{"compound": "amorphous InGaZnO4 (cooled at 3 K/ps)", "system": "Zn atom (neighbours O at 1.95, 1.95, 1.96 and 2.00 Å; nearest metal In at 3.00 Å; 4.76 Å from the defect) at an O vacancy (charge +1; the missing O was bonded to 2 Ga and 1 Zn; nearest metals Ga at 1.8 Å, Zn at 2.0 Å, Ga at 2.6 Å, Ga at 3.0 Å and Zn at 3.5 Å)", "method": "r2SCAN meta-GGA", "remark": "a learned potential made the glass; this form is never the stable one in HSE06", "integrated s spin density within the atom's PAW sphere [electrons]": 0.003, "spin-up minus spin-down p occupancy of the atom's PAW sphere [electrons]": 0.002, "net spin of d character in the atom's projector augmented-wave sphere [electrons]": 0.004}